Computed values

r2SCAN run on amorphous In-Ga-O with In:Ga = 1:2, O atom (bonded to 3 In; to 3 In and 1 Ga without the defect; 2.15 Å from the defect) at an O vacancy holding one H (charge +1; as H on metal; the missing O was bonded to 3 In and 1 Ga; nearest metals Ga at 1.9 Å, In at 2.1 Å, In at 2.3 Å, In at 2.7 Å and In at 3.6 Å) (remark: such values missed their lab check; a learned potential made the glass) finished: quadrupole coupling C_Q of ¹⁷O = 4.77 MHz, field-gradient asymmetry η = 0.52
r2SCAN run on amorphous In-Zn-O with In:Zn = 1:3, O atom (bonded to 2 In and 1 Zn at 1.94 to 2.14 Å), quenched, defect-free, sample ID 5 (remark: such values missed their lab check; a learned potential made the glass; the sign means little, as η is near 1) finished: quadrupole coupling C_Q of ¹⁷O = 3.80 MHz, field-gradient asymmetry η = 0.91